Simulation summary

Q: What does r2SCAN+rVV10 give for C₅H₅Br₃GaN (No. 14)?
A: The per-atom electron population of the occupied Ga(4p) states is 1.0, the VBM-referenced center of mass of the occupied Ga 4p partial DOS is -2.31 eV, the per-atom electron population of the occupied C(2p) states is 2.8, the VBM-referenced center of mass of the occupied C 2p partial DOS is -4.42 eV, the per-atom electron population of the occupied Br(4p) states is 5.4 and the VBM-referenced center of mass of the occupied Br 4p partial DOS is -0.93 eV.

Q: What does r2SCAN+rVV10 give for C₁₄H₁₂Br₂CdN₄S₂ (No. 2)?
A: The per-atom electron population of the occupied H(1s) states is 0.6, the VBM-referenced center of mass of the occupied H 1s partial DOS is -6.61 eV, the per-atom electron population of the occupied S(3p) states is 4.4, the VBM-referenced center of mass of the occupied S 3p partial DOS is -1.89 eV, the per-atom electron population of the occupied Br(4p) states is 5.7 and the VBM-referenced center of mass of the occupied Br 4p partial DOS is -1.35 eV.

Q: What does r2SCAN give for Au₂P₄Sr₃ (No. 12)?
A: The N(E_F) with SOC is 0.34 per eV per atom.

Q: What does HSE06 give for BaP10 (Cmc21)?
A: The calculated lowest direct bandgap is 2.04 eV and the calculated band gap with SOC is 1.93 eV.